## ZnPd3Sr2Si4 in C222, lead-for-silicon substitution (site 3 of 3), 1 in 12
hybrid DFT (HSE06) results
ΔE_sub: 0.1 eV

## Zr3Ge2SiN8 in Imm2, bismuth-for-zirconium substitution (6-fold site), 1 in 6
DFT-PBEsol results
ΔE_sub: 6.8 eV

## Heusler-type trimanganese silicide, tin-for-manganese substitution (next to 8 Mn), 1 in 24
DFT (LDA) results
remark: doubtful
ΔE_sub: 2.4 eV

## In3Rh2Sc3 in P-62m, ruthenium-for-rhodium substitution, 1 in 6
rev-vdW-DF2 results
remark: doubtful: it includes the strain energy of another functional's geometry
ΔE_sub: 1.1 eV

## NaLiBe2P2 in P-3m1, Ga substituting for Be, 1 in 8
r2SCAN+rVV10 results
ΔE_sub: 1.4 eV

## Ca5Ge3H in Fmmm, bismuth-for-germanium substitution (9-fold site), 1 in 12
DFT (LDA) results
ΔE_sub: -0.5 eV

## Ba2AuAg3Sn4 in P-4m2, In substituting for Au, 1 in 4
PET-MAD-S 1.6 (machine-learned potential) results
ΔE_sub: 0.0 eV

## NbW3 in P42/mmc, Sn substituting for Nb, 1 in 8
MACE-MPA-0 (machine-learned potential) results
ΔE_sub: 1.3 eV

## Sb2AsS2 in C2/m, molybdenum-for-antimony substitution (3-fold site), 1 in 12
r2SCAN+rVV10 results
ΔE_sub: 1.3 eV

## Mn3GeC in I4/mcm, nitrogen-for-carbon substitution, 1 in 8
DFT (r2SCAN) results
remark: doubtful
ΔE_sub: -0.8 eV

## Al3Ru6NbTi2 in P-3m1, tantalum-for-niobium substitution, 1 in 4
hybrid DFT (HSE06) results
ΔE_sub: -0.3 eV

## La2BaO4 in Fd-3m, hafnium-for-lanthanum substitution, 1 in 8
MACE-MPA-0 (machine-learned potential) results
ΔE_sub: -0.4 eV

## PbMgSe2 in R3m, bismuth-for-magnesium substitution, 1 in 7
PET-OMat-S (machine-learned potential) results
ΔE_sub: 2.0 eV

## wurtz-stannite CdAg2GeS4, tungsten-for-silver substitution, 1 in 8
r2SCAN+rVV10 results
remark: doubtful: it includes the strain energy of another functional's geometry
ΔE_sub: 3.1 eV

## GaIn3As3Sb in Pm, hafnium-for-indium substitution (next to 2 As and 2 Sb), 1 in 12
DFT-PBEsol results
remark: doubtful
ΔE_sub: 0.4 eV

## A15 PtTi3, niobium-for-titanium substitution, 1 in 24
hybrid DFT (HSE06) results
ΔE_sub: 0.0 eV

## Pd3Rh in I4/mmm, platinum-for-palladium substitution (site 1 of 2), 1 in 24
MACE-MPA-0 (machine-learned potential) results
ΔE_sub: -0.2 eV

## zircon lutetium vanadate, nickel-for-vanadium substitution, 1 in 6
DFT (r2SCAN) results
ΔE_sub: 9.6 eV

## Li8N2Te in I41md, As substituting for N, 1 in 8
SevenNet-0 (machine-learned potential) results
ΔE_sub: -0.1 eV

## SnIrSe in P2_1/c, phosphorus-for-tin substitution, 1 in 12
DFT-PBEsol results
ΔE_sub: 0.7 eV

## gamma-tellurium(IV) oxide, arsenic-for-oxygen substitution (next to 1 Te), 1 in 16
r2SCAN+D3(BJ) results
remark: doubtful: it includes the strain energy of another functional's geometry
ΔE_sub: 4.3 eV

## Pt3Al in Pm-3m, Sn substituting for Pt, 1 in 24
AM05 results
remark: doubtful: it includes the strain energy of another functional's geometry
ΔE_sub: -0.1 eV

## HgCd7Se7Te in P3m1, lithium-for-cadmium substitution (site 1 of 7), 1 in 21
DFT (r2SCAN) results
remark: doubtful
ΔE_sub: -0.1 eV

## PtCs2F4Cl2 in I4/mmm, rubidium-for-cesium substitution, 1 in 8
hybrid DFT (HSE06) results
remark: doubtful: it includes the strain energy of another functional's geometry
ΔE_sub: 0.1 eV